[AM05] Ni6 Pd1 W1 (P4/mmm, #123) (remark: doubtful: it includes the strain energy of another functional's geometry): formation energy = -0.07 eV/atom
[r2SCAN] stannite-type Cu2CdSnSe4: formation energy = -0.45 eV/atom
[AM05] TiCuNiGa (F-43m): formation energy = -0.45 eV/atom
[TM] Ca2 Ir4 Pb3 Zn1 (P-4m2, #115): formation energy = 0.02 eV/atom
[AM05] Ti2MnRh2PdGa2 (P-4m2) (remark: doubtful: it includes the strain energy of another functional's geometry): formation energy = -0.73 eV/atom
[optB88-vdW] Nb2 Pd3 S8 (P-3m1, #164) (remark: doubtful: it includes the strain energy of another functional's geometry): formation energy = -0.76 eV/atom
[HSE06] Fe1 Ni1 (P42/mmc, #131), starting symmetry: Pmmm (remark: doubtful: it includes the strain energy of another functional's geometry): formation energy = -0.17 eV/atom
[PET-OMat-S (machine-learned potential)] TiMo8 (I4/mmm): formation energy = -0.08 eV/atom
[r2SCAN] YSc2AlC (P4/mmm): formation energy = -0.66 eV/atom
[MS1] ordered HfSn0.5Si0.5O4 (P2/m, #10) (remark: doubtful: it includes the strain energy of another functional's geometry): formation energy = -2.83 eV/atom
[r2SCAN] C1 F1 O3 Rb1 Zn1 (P-6m2, #187): formation energy = -1.80 eV/atom
[MACE-MPA-0 (machine-learned potential)] Co3CuAl4 (P4/mmm): formation energy = -0.51 eV/atom
[PBEsol] ordered SnTe0.75Se0.25 (Pm-3m, #221): formation energy = -0.30 eV/atom
[LDA] Hf2Nb3CrN6 (P3m1) (remark: doubtful: it includes the strain energy of another functional's geometry): formation energy = -1.48 eV/atom
[BLYP] PdAu6In2 (C2/m) (remark: doubtful: it includes the strain energy of another functional's geometry): formation energy = -0.04 eV/atom
[PET-OMAD-S (machine-learned potential)] chalcopyrite BeSiN2: formation energy = -1.37 eV/atom
[PBEsol] Co1 Ir1 Lu2 (P4/mmm, #123): formation energy = -0.56 eV/atom
[PBEsol] Ge1 Ti1 Y1 (I4/mmm, #139): formation energy = -0.73 eV/atom
[AM05] Cu2 Lu2 Pb1 Sr1 Te6 (Amm2, #38): formation energy = -0.88 eV/atom
[PBEsol] Ba1 Ge2 Pd1 Rh1 (F222, #22), ordered F222 structure: formation energy = -0.70 eV/atom
[HSE06] Si1 Ti3 (Fm-3m, #225): formation energy = -0.41 eV/atom
[RPA@r2SCAN] Cr3FeCo4 (P2/m): formation energy = 0.10 eV/atom
[r2SCAN] K1 Li1 O4 Se1 (Imm2, #44), ordered Imm2 structure (remark: doubtful: a missing or small moment may come from starting with too little spin, or none): formation energy = -1.24 eV/atom
[r2SCAN] RuPd3Ge2Si2 (P4mm) (remark: doubtful: it includes the strain energy of another functional's geometry): formation energy = -0.39 eV/atom
[LDA] As2 B2 C2 La3 (C2/m, #12) (remark: doubtful: it includes the strain energy of another functional's geometry): formation energy = -0.44 eV/atom
[MS-B86bl] Ag1 Cu1 Nb1 W1 (Pmm2, #25) (remark: doubtful: it includes the strain energy of another functional's geometry): formation energy = 0.40 eV/atom
[optB86b-vdW] Ag3 Au8 (C2/m, #12) (remark: doubtful: it includes the strain energy of another functional's geometry): formation energy = -0.05 eV/atom
[rVV10] Pb1 Sn3 (I-42d, #122): formation energy = 0.05 eV/atom
[HSE06] ordered Zn0.5Cd0.5S0.25Se0.75 (P-421m, #113): formation energy = -0.80 eV/atom
[PBEsol] Se2 Sn1 Te2 Zn3 (P4/mmm, #123): formation energy = -0.21 eV/atom
[rev-vdW-DF2] Bi2 O6 Ru1 Ti1 (R-3m, #166) (remark: doubtful: it includes the strain energy of another functional's geometry): formation energy = -1.65 eV/atom
[PBEsol] Bi2 Hf6 Sn1 (P-62c, #190): formation energy = -0.17 eV/atom